GGA-PBEsol gives intermetallic VAl₂Fe (Fmmm) a density of states within about 0.4 eV of the Fermi energy of 0.849 states/eV per atom, a spin polarisation of the electronic states near the Fermi level of 6.61 % and a maximum site-projected spin moment of 1.867 μB. r²SCAN gives a neutral Sr-on-Au antisite in Sr2Pt3AuAs4 (P-4m2) (40-atom cell) a density of states within about 0.4 eV of the Fermi energy of 0.336 states/eV per atom.